Simulation summary

| Formula | Case | Functional | Remark | Result |
|---|---|---|---|---|
| elementary step N2H4* → NH2NH* + H* on CO-covered Mo(110) with 12.5 preadsorbed CO per nm² | lateral cell area: 1.12 nm² | optB88-vdW//rev-vdW-DF2 | the same calculation in rev-vdW-DF2 missed its lab check on clean surfaces' barriers | Ea from the adsorbed reactant 1.36 eV; reverse activation energy relative to the separately adsorbed products 1.83 eV; ETS(covered) − ETS(clean), both relative to the gas phase 1.00 eV |
| decomposition of surface-bound SiH2F to surface-bound SiH2 and fluorine adatom on Pt(111) | - | RPBE//rev-vdW-DF2 | only an estimate, as no saddle converged; further bonds break past the saddle; the top lies below the separated reactants or products | Ea from the adsorbed reactant 0.97 eV |
| W(C2H4)Cl5* → WCl5* + C2H4* on W(110) | - | RPBE//rev-vdW-DF2 | the path may rise further; only an estimate, as no saddle converged | Ea from the adsorbed reactant 0.08 eV |
| bond cleavage in SiBrCH3* to yield CH3* and SiBr* on the Si-terminated HfSi(210) slab (bulk cell with b < c < a) | - | optB88-vdW//rev-vdW-DF2 | the same calculation in rev-vdW-DF2 missed its lab check | Ea from the adsorbed reactant 1.35 eV |
| decomposition of surface-bound CH2CCHC to surface-bound CHCCHC and hydrogen adatom on Ir(100) | - | r²SCAN+rVV10//rev-vdW-DF2 | the same calculation in rev-vdW-DF2 missed its lab check | Ea from the adsorbed reactant 0.05 eV |
| the reaction C2H6* → C2H5* + H* on Al-terminated NiAl(100) | - | r²SCAN+rVV10//rev-vdW-DF2 | the same calculation in rev-vdW-DF2 missed its lab check | Ea from the adsorbed reactant 0.90 eV; saddle-point energy with respect to the gaseous reactant 0.72 eV |
| reaction Si3H8* → SiH3SiH2* + SiH3* on Si-terminated CoSi2(111) precovered with 3.4 (EtCp) per nm² | lateral cell area: 1.49 nm² | r²SCAN+rVV10//rev-vdW-DF2 | the same calculation in rev-vdW-DF2 missed its lab check on clean surfaces' barriers; the layer has a lower arrangement that the search missed; only an estimate, as no saddle converged | Ea from the adsorbed reactant 3.13 eV; saddle-point energy with respect to the gaseous reactant 2.70 eV |
| reaction NiCl* → Ni* + Cl* on Ni-terminated δ-Ni2Si(100) (axes b < a < c) precovered with 15.3 Si per nm² | lateral cell area: 1.05 nm² | r²SCAN+rVV10//rev-vdW-DF2 | the same calculation in rev-vdW-DF2 missed its lab check on clean surfaces' barriers; a bond is so stretched that an adsorbate may be little more than its pieces; the barrier may be far too high, as the path may not begin at the reactant's lowest pose | Ea from the adsorbed reactant 0.69 eV |
| the reaction SiH3CH3* → CH3* + SiH3* on Si-terminated Mo3Si(110) precovered with 3.7 PF3 per nm² | 1.35 nm² cell | r²SCAN+rVV10//rev-vdW-DF2 | the same calculation in rev-vdW-DF2 missed its lab check on clean surfaces' barriers; the layer rearranges into a higher form than its reference, and a lower one may exist | Ea from the adsorbed reactant 1.16 eV; reverse activation energy relative to the separately adsorbed products 0.78 eV; saddle-point energy with respect to the gaseous reactant 0.05 eV; ETS(covered) − ETS(clean), both relative to the gas phase 0.71 eV |
| reaction Rh(EtCp)(cod)* → Rh(cyclo[C(CHCH3)CHCHCHCH])(cod)* + H* on Rh(211) precovered with 7.9 O per nm² | 1.78 nm² cell, cod: 1,5-cyclooctadiene | r²SCAN+rVV10//rev-vdW-DF2 | the same calculation in rev-vdW-DF2 missed its lab check on clean surfaces' barriers; the barrier may be too high, as the path starts above the reactants' lowest state; the surface itself rearranges; the layer rearranges into a higher form than its reference, and a lower one may exist; the slab's lower magnetic state isn't used | Ea from the adsorbed reactant 1.33 eV |
| reaction RuCp2* → Ru(Cp)* + (Cp)* on Ru(10-15) precovered with 8.9 CO per nm² | lateral cell area: 1.69 nm² | rev-vdW-DF2 | this method missed its lab check on clean surfaces' barriers; an adsorbate's ring lies on the surface, and has nearly left its metal; the saddle has no imaginary mode on a rigid slab | Ea from the adsorbed reactant 1.10 eV |
| the reaction Hf(MeCp)N* → HfN* + (MeCp)* on Hf/N-terminated HfN(100) | - | rev-vdW-DF2 | this method missed its lab check; DFT didn't follow the whole path | Ea from the adsorbed reactant 1.03 eV |
| splitting of surface-bound Si2Cl6 into surface-bound SiCl2SiCl3 and one chlorine adatom on the silicon/titanium-terminated (131) face of C54 TiSi2 (a-axis shortest, c-axis longest) | - | RPBE//rev-vdW-DF2 | the saddle is mainly another motion than the bond's breaking; the reactant is unbound in this method, so this means little | Ea from the adsorbed reactant 0.27 eV |
| CH3C(O)CHCCH2* → CH3CCHCCH2* + O* on Al/Cu-terminated η2-CuAl(001) (axes b < c < a) | - | RPBE//rev-vdW-DF2 | the surface itself rearranges | Ea from the adsorbed reactant 1.14 eV; saddle-point energy with respect to the gaseous reactant -0.95 eV |
| the reaction Al(Cp)* → Al* + (Cp)* on Al-terminated Ni2Al3(10-11) | - | r²SCAN+rVV10//rev-vdW-DF2 | the same calculation in rev-vdW-DF2 missed its lab check | Ea from the adsorbed reactant 0.27 eV; saddle-point energy with respect to the gaseous reactant -1.66 eV |
| dissociation of adsorbed SiHCl3 into SiCl3* and H* on Si-terminated MoSi2(112) (tetragonal phase) bearing 1.8 C6H6 per nm² | lateral cell area: 1.65 nm² | optB88-vdW//rev-vdW-DF2 | the same calculation in rev-vdW-DF2 missed its lab check on clean surfaces' barriers; only an estimate, as no saddle converged | Ea from the adsorbed reactant 0.54 eV |
| surface reaction SiI2N(CH3)2(a) → N(CH3)2(a) + SiI2(a) on (Sc,Si)-terminated ScSi(010) in the c < a < b axis convention | - | r²SCAN+rVV10//rev-vdW-DF2 | the same calculation in rev-vdW-DF2 missed its lab check; a reactant or product has no intact minimum; further bonds break past the saddle | Ea from the adsorbed reactant 0.83 eV |
| elementary step SiH2I2* → SiH2I* + I* on CoSi(100) (Co/Si termination) precovered with 1.9 ethylcyclopentadienyl (EtCp) per nm² | lateral cell area: 1.56 nm² | optB88-vdW//rev-vdW-DF2 | the same calculation in rev-vdW-DF2 missed its lab check on clean surfaces' barriers; it may split as it lands; the barrier may be too low, as DFT didn't follow the whole path | Ea from the adsorbed reactant 0.69 eV |
| the reaction ScCp2Cl* → ScCp2* + Cl* on Al/Sc-terminated Al3Sc(111) precovered with 10.3 Sc per nm² | 2.03 nm² cell | RPBE//rev-vdW-DF2 | the program warned about an electronic state; an adsorbed state may be short-lived; it may split as it lands | Ea from the adsorbed reactant 0.12 eV |
| reaction Al(N(CH3)2)2(Me-amd)* → Al(N(CH3)2)2* + Me-amd* on Al/Cu-terminated θ-CuAl2(101) | Me-amd: N,N'-dimethylacetamidinate | r²SCAN+rVV10//rev-vdW-DF2 | the same calculation in rev-vdW-DF2 missed its lab check; the surface itself rearranges | Ea from the adsorbed reactant 0.64 eV; saddle-point energy with respect to the gaseous reactant -1.91 eV |
| Al–CH3CH(CH2)CH3 bond cleavage in Al(CH3CH(CH2)CH3)F* to AlF* + CH3CH(CH2)CH3* on the Al-terminated (110) surface of D023-ZrAl3 | - | r²SCAN+rVV10//rev-vdW-DF2 | the same calculation in rev-vdW-DF2 missed its lab check | Ea from the adsorbed reactant 0.59 eV |
| the reaction SiH3CH3* → CH3* + SiH3* on Ni/Si-terminated NiSi(111) precovered with 0.6 iPr-dad per nm² | 1.54 nm² cell, iPr-dad: 1,4-diisopropyl-1,4-diazabutadiene | r²SCAN+rVV10//rev-vdW-DF2 | the same calculation in rev-vdW-DF2 missed its lab check on clean surfaces' barriers; an adsorbed state may be short-lived; a lower path, on which other bonds change too, may exist | Ea from the adsorbed reactant 1.73 eV |
| the reaction Ti(N(CH3)2)2Cl2* → Ti(N(CH3)2)Cl2* + N(CH3)2* on Al-terminated Al3Ti(110) precovered with 7.1 CH3 per nm² | 1.4 nm² cell | RPBE//rev-vdW-DF2 | an adsorbed state may be short-lived; the layer has a lower arrangement that the search missed; the layer rearranges into a higher form than its reference, and a lower one may exist; the search may have missed a lower arrangement of the layer; the layer is metastable; only an estimate, as no saddle converged; the reactant is unbound in this method, so this means little | Ea from the adsorbed reactant 5.39 eV |